First-principles data

At the r²SCAN level, an O atom (neighbours Ga at 1.87 Å (which has 4 O), Ga at 1.88 Å (4 O), In at 2.12 Å (4 O); 2.82 Å from the defect) at an O vacancy (charge +1; the missing O was bonded to 1 In, 1 Ga and 1 Zn; nearest metals Ga at 1.7 Å, In at 1.9 Å, Zn at 2.0 Å, Ga at 3.2 Å and Zn at 3.5 Å) in amorphous indium gallium zinc oxide with an atomic ratio of In:Ga:Zn = 2:1:1 (remark: not checked against measurements; a learned potential made the glass; this form is never the stable one in HSE06) shows a Fermi contact coupling A_iso of ¹⁷O of -49.7 MHz, a principal ¹⁷O HFCC (smallest in magnitude) of -40.6 MHz, a ¹⁷O hyperfine coupling Ayy (intermediate-magnitude principal value) of -40.7 MHz and a principal ¹⁷O hyperfine coupling constant of largest magnitude of -67.8 MHz. According to rev-vdW-DF2//r2SCAN+rVV10, the reaction [C2H3O2]* + Mo(C6H6)2 → [C2H3O2]Mo(C6H6)* + C6H6 at a full inhibitor layer of acetic acid (bound by AcOH → C2H3O2* + ½ H2; 7.4 per nm²) on bare W(110) (1.48 nm² cell) (remark: not checked against measurements; a lower path may exist; from a constrained structure, not a true saddle) has a ΔE‡ (from the adsorbed state) of 2.63 eV. At the HSE06 ΔSCF on r2SCAN+rVV10 geometries level, a C atom (in C5H9N2, which has no bond to the surface; bonded to 3 H and N; one of 2 alike) of reacted 1,3-dimethylimidazol-2-ylidene (turned into C5H9N2 (with H from the slab, with no bond to the surface)) on (0001) surface of 4H-SiC with every top-layer Si atom terminated by a single OH (areal coverage of 1.02 per square nanometer) (remark: not checked against measurements; an idealized termination; other products may be lower) shows a core-level C 1s binding-energy shift (relative to C bonded to 3 H and N in gaseous IMe) of 0.61 eV. According to transition-state theory on r2SCAN+rVV10, the reaction Si3H8(g) → SiH(SiH3)2* + H* (dissociative adsorption) at neighbouring atoms of two dimers in one row (bare Ge and bare Ge) on 2×1 reconstruction of the clean Si(001) surface (lateral cell area of 2.36 nm²) (remark: this method missed its lab check on barriers; a state with two lone dangling bonds may have a lower, spin-polarized form) has a log10(k/s⁻¹) from the adsorbed state at 800 °C of 10.0 and a log10(k/s⁻¹) from the adsorbed state at 1000 °C of 10.4. According to LC-ωPBE-D3(BJ)/SMD//B3LYP-D4, the H3O⁺-promoted hydrolysis of the Si–N bond of the Si3N4 model cluster Si(NH2)3-NHSi(NH2)3 in water (associative pathway, second alternative to the lowest one located, 3 additional explicit waters, etchant concentration 1 mol/L) (remark: this method missed its lab check; ωB97M-V's Si-N barriers are far below those from measured etch rates) has a largest free energy barrier at 25 °C measured from the reactants or any preceding minimum of 68.1 kJ/mol. According to rev-vdW-DF2, SiBrI(ads) → SiBr(ads) + I(ads) on Si-terminated tetragonal WSi2(112) (remark: this method missed its lab check; the saddle is mainly another motion than the bond's breaking) has a reaction barrier measured from the adsorbed reactant of 0.05 eV. According to rev-vdW-DF2 on r2SCAN+rVV10 geometries, the reaction Si-Si + H2O → Si-OH + H-Si of one molecule with one Si-Si bond in hydrogenated amorphous silicon (a-Si:H) containing 10% hydrogen (H12Si108 supercell) (reaction at one typical bond 2.34 Å long, with 4 Si around the attacked silicon and 4 Si around the outgoing one, whose remaining bonds lie 106°, 106° and 109° from the reacting bond) (remark: barely checked against measurements; a learned potential made the glass; other bonds change too; some cells of the glass have a lower form; probably about 0.2 eV too low, to judge by coupled cluster on molecules; the highest of 2 saddles; a higher saddle may lie on the way) has a transition state energy ETS (referenced to the free gas and pristine glass) of 1.85 eV. At the r²SCAN level, an O atom (bonded to 2 In and 2 Zn; 3.78 Å from the defect) at an O vacancy (charge +2; the missing O was bonded to 1 In and 3 Zn; nearest metals Zn at 2.0 Å, Zn at 2.2 Å, Zn at 2.5 Å, In at 2.6 Å and Zn at 3.4 Å) in In-Zn-O in the amorphous phase (In:Zn at. ratio 1:1) (remark: such values missed their lab check; a learned potential made the glass) shows a ¹⁷O quadrupolar coupling constant C_Q of -0.88 MHz and an asymmetry ηQ of the quadrupole coupling tensor of 0.77. According to GGA-PBEsol, Ti/1T-HfS2 monolayer (single adatom) (remark: the same calculation in r2SCAN+rVV10 missed its lab check on metal adatoms) has an energy change on adsorbing an isolated atom on the surface (negative if bound) of -5.333 eV. At the r2SCAN+rVV10 level, wurtzite-type GaN with magnesium substituted on 8.33% and titanium on 8.33% of the cation sites ((0001) layer biaxially strained by 0%, one Ga40Mg4Ti4N48 quasirandom cell, no configurational averaging) (remark: the same calculation in HSE06 missed its lab check) shows a theoretical Eg (counting any defect levels) of 2.09 eV. According to RPBE//r2SCAN+rVV10, the reaction OH(surface) + 1/2 Cl2(g) → Cl(surface) + 1/2 O2(g) + 1/2 H2(g) on chlorine-modified amorphous HfO2 in which 0.8 out of 6.7 OH per nm² have been substituted by Cl (A = 1.20 nm² per surface cell) (remark: not checked against measurements; one patch of a glass that a learned potential made) has an integral reaction energy at this coverage, averaged from zero coverage of 0.81 eV. At the r2SCAN-D4//ωB97X-D3(BJ) level, the gas-phase dissociative ionization e⁻ + SiH(NMe2) → SiH + NMe2⁺ + 2 e⁻ (remark: not checked against measurements; a ground state's spin is unsure; the ion is taken intact, though it has a lower isomer) shows a reaction threshold energy from thermochemistry at 0 K of 12.47 eV. At the HSE06 on r2SCAN geometries level, an O atom (bonded to 1 In, 1 Ga and 1 Zn; 2.90 Å from the defect) at an O vacancy holding two H (charge +2; as one H on metal and a hydroxyl; the missing O was bonded to 3 In and 1 Ga; nearest metals Ga at 1.9 Å, In at 2.3 Å, In at 2.4 Å, In at 2.6 Å and In at 3.5 Å) in low-density non-crystalline InGaZnO4 (mass density 5.53 g/cm³) (remark: such values missed their lab check; a learned potential made the glass; includes a lasting rearrangement of the glass) shows a ¹⁷O quadrupolar coupling constant C_Q of 5.79 MHz. At the LAK ΔSCF on r2SCAN geometries level, a Ga atom (with a share of the trapped electrons; neighbours O at 1.88, 1.97, 2.16 and 2.35 Å; nearest metal Zn at 2.65 Å; 1.62 Å from the defect) at an O vacancy (charge 0; the missing O was bonded to 1 In, 1 Ga and 1 Zn; nearest metals Ga at 1.6 Å, Zn at 1.6 Å, In at 2.0 Å, In at 3.5 Å and Ga at 3.6 Å) in amorphous indium gallium zinc oxide with an atomic ratio of In:Ga:Zn = 2:1:2 (remark: not checked against measurements; a learned potential made the glass) shows a Ga 2p core-level shift (CLS) from the mean Ga binding energy in the pristine film of -0.36 eV. According to optB88-vdW//rev-vdW-DF2, orthorhombic platinum hexafluoride (remark: not checked against measurements; open d shells are described poorly without a U) has a ΔHf(298 K) from Pt(s) and F2(g, 1 bar), harmonic approximation of -1.207 eV/atom. At the r2SCAN-D4//ωB97X-D3(BJ) level, the gas-phase ion-pair formation e⁻ + SnH2(NMe3) → SnH2⁻ + NMe3⁺ + e⁻ (remark: not checked against measurements) shows a reaction threshold energy from thermochemistry at 0 K of 7.21 eV. At the PBEsol (partly with r2SCAN force constants) + T-matrix and Boltzmann transport level, Er on In's site in ZB InAs (neutral, 1e20 defects/cm³) (remark: the same calculation in r2SCAN missed its lab check; the host's gap nearly or wholly closes in this functional) shows an average defect scattering rate of 0.5 THz phonons from mass contrast alone of 0.018 ns⁻¹, an average defect scattering rate of 1 THz phonons from mass contrast alone of 0.93 ns⁻¹, an average defect scattering rate of 1.5 THz phonons from mass contrast alone of 9.4 ns⁻¹ and an average defect scattering rate of 2 THz phonons from mass contrast alone of 5.6 ns⁻¹. According to PBEsol on r2SCAN+rVV10 geometries, rutile-structured TiO2 with 2 lanthanum substituted for titanium and 2 interstitially incorporated lithium per 8 formula units (lowest arrangement found, stress-free, space group Ima2, the ideal rutile cell's axes a ≤ b) (remark: not checked against measurements) has an average Born effective charge of Ti along the a axis of 5.04 e, a bb component of the Born effective charge tensor averaged over Ti sites of 5.04 e, a site-averaged BEC of Ti along c of 4.88 e, an average Born effective charge of La along the a axis of 4.04 e, a bb component of the Born effective charge tensor averaged over La sites of 4.04 e and a site-averaged BEC of La along c of 5.55 e. According to PBEsol + Boltzmann transport with a constant mean free path, In3Rh2Ti3 in P-62m, No. 189 (after r2SCAN structural relaxation) (remark: the same calculation in r2SCAN missed its lab check; so anisotropic that a polycrystal's value can lie far from the mean) has a Hall carrier concentration nH at 295 K (from the magnitude of the mean RH) of 0.754 ×10²² cm⁻³ and a Hall mobility μH at 295 K per nanometer of mean free path of 3.24 cm²/Vs. At the scalar-relativistic Hartree-Fock level, the isolated neutral Mn–Hf diatomic system (lowest state found, E(AB) − E(A) − E(B)) (remark: not checked against measurements) shows an interaction energy at a separation of 0.7 Å of 658.9 eV, an interaction energy at a separation of 0.8 Å of 369.2 eV and an interaction energy at a separation of 0.9 Å of 213.4 eV. At the HSE06 on r2SCAN geometries level, an O atom (bonded to 1 In and 2 Zn at 1.90 to 1.98 Å) in amorphous In-Ga-Zn oxide (In:Ga:Zn = 4:2:3) (defect-free, quenched sample 2) (remark: such values missed their lab check; a learned potential made the glass) shows a ¹⁷O quadrupolar coupling constant C_Q of 5.23 MHz. According to RPBE + transition-state theory with r2SCAN vibrations, hafnium disilicide in Cmcm, No. 63 (0.2 atomic percent excess silicon) (remark: the same calculation in r2SCAN missed its lab check on diffusion in compounds; a lower path may exist) has a diffusion activation energy Q of Si along [010] for net transport, not tracer diffusion, at 300 °C of 2.49 eV, a log10 of the mass-transport (non-tracer) diffusion coefficient of Si along the b axis in cm²/s at 100 °C of -33.9, a log10 of the mass-transport (non-tracer) diffusion coefficient of Si along the b axis in cm²/s at 300 °C of -22.2 and a log10 of the mass-transport (non-tracer) diffusion coefficient of Si along the b axis in cm²/s at 400 °C of -19.0. According to ωB97X-D3(BJ), the gas-phase protolysis Pt(MeCp)(CH3)3 + N2H4 → Pt(NH2NH)(CH3)3 + MeCpH (MeCpH: 1-methylcyclopentadiene) has a S(TS) − S(separated reactants) at 298 K and 1 bar on the singlet spin surface of -188.3 J/(mol K) and a ZPE correction to the singlet barrier height measured from the isolated reactants of -2.0 kJ/mol. At the ωB97X-D3(BJ) level, gaseous Fe(dmbd)(CO)2 (name: dicarbonyl(2,3-dimethylbutadiene)iron) (remark: a ground state's spin is unsure) shows a shortest central atom–ligand distance d(Fe–C) of 1.839 angstrom, a maximum centre-to-ligand Fe–C distance of 2.114 angstrom, a θ_C-Fe-C of 116 deg, a smallest C-Fe-dmbd angle of 114 degrees and a largest C-Fe-dmbd angle of 130 degrees. At the RPA@PBEsol//r2SCAN+rVV10 level, DMATMS adsorbed on the bare Cu(111) surface (molecularly adsorbed at 1.14 per nm²) (remark: not checked against measurements) shows an Ead (negative values indicate attraction to the surface) of -0.46 eV. At the ωB97M-V/SMD//B3LYP-D4 level, the aqueous OH⁻ etch step that breaks the Si-O bond of SiF3-OB(OH)3⁻ (borosilicate glass model cluster) (3 additional explicit water molecules, 1 M etchant, associative mechanism) (remark: this method missed its lab check; continuum solvation is poor at so high a charge) shows an electronic energy of the reactant complex relative to the isolated reactants of -37.8 kJ/mol, a ΔE_elec of TS1 (Si–O formation, H transfer) vs. separated reactants of -32.0 kJ/mol, an electronic energy of the first intermediate (adduct) relative to the separated reactants of -133.9 kJ/mol, a second-transition-state electronic energy ΔE measured from the isolated reactants (Si–O bond making) of -89.1 kJ/mol, an electronic energy of the second intermediate (adduct) relative to the isolated reactants of -94.7 kJ/mol and an E(TS3) − E(separated reactants) for the step with 2 H transfers of -65.8 kJ/mol. According to r2SCAN with HSE06 band edges, a F dopant on an O site (F_O) in cubic strontium titanate in Pm-3m, No. 221 (chemical potentials referenced to the elemental phases) (remark: not checked against measurements) has a defect formation energy with EF halfway between the VBM and CBM of -2.12 eV and a q minimizing the formation energy E_f(q) at EF = Eg/2 above the VBM of 1 e. At the scalar-relativistic r2SCAN level, the isolated neutral Te–Ba diatomic system (lowest-energy state found, μ > 0 for Ba(δ+) polarity) shows a net electric dipole at a pair distance of 0.8 Å of -0.38 D, a net electric dipole at a pair distance of 0.9 Å of 1.10 D, a net electric dipole at a pair distance of 1 Å of 1.61 D, a net electric dipole at a pair distance of 1.1 Å of 2.64 D, a net electric dipole at a pair distance of 1.2 Å of 3.31 D and a net electric dipole at a pair distance of 1.3 Å of 3.38 D. At the rev-vdW-DF2 level, CCHCHCCHC adsorbed on Ru(10-11) shows a smallest bond length between C of the adsorbate and Ru of the surface of 2.06 angstrom, a longest C-C bond length in the adsorbate of 1.46 angstrom and a d_max(C-H) within the adsorbate of 1.10 angstrom. At the GGA-PBEsol level, rutile TiO2 with 1 Al for Ti and 1 F for O in 8 formula units (lowest arrangement found, (110) film clamped to the lattice of SnO2, space group P1) (remark: not checked against measurements) shows a deformation energy vs. the unstressed lattice of 301.6 meV per formula unit, a ⟨σ∥⟩ (tension positive) of 16.4 GPa, an in-plane strain εa imposed through the basal lattice constant (tensile > 0) of 4.07 % and a strain applied to the film plane via the c lattice parameter (tension positive) of 9.43 %. According to RPBE//rev-vdW-DF2, the elementary step MoF6(ads) + Si(ads) → MoF5(ads) + SiF(ads) on tetragonal MoSi2(112) with Si termination (remark: this method puts whole depositions too far uphill; the surface itself rearranges) has a reaction energy at infinite separation of the adsorbed species of -0.23 eV. At the ωB97M-V/SMD//B3LYP-D4 level, hydrolysis of the Si–N bond in the silicon nitride cluster model Si(NH2)3-NHSiF3 by water in aqueous solution (pure water, 3 explicit water molecules added, via the associative pathway) (remark: this method missed its lab check; in ωB97M-V/SMD it lies below a neighboring minimum, so is no barrier from that side) shows a relative Gibbs energy of TS2 (2 H transfers, 25 °C, separated reactants = 0) of 68.7 kJ/mol.